Simulation summary

compound, case, theory, effective coordination of Zr atoms, average bond length of Zr [Å], effective coordination of O atoms, average bond length of O [Å]
"ZrO2, polar orthorhombic phase (Pca21)", (001) film at +2% biaxial strain, r²SCAN+rVV10, 6.6, 2.158, 3.3, 2.158